Simulation summary

orthorhombic barium titanate was studied in LDA, where its calculated largest gap near E_F equals 2.083 eV and its calculated HOMO-LUMO gap equals 2.083 eV. As measured, BaTiO3 (perovskite) has a band gap of 3.2 eV (approximate, undoped).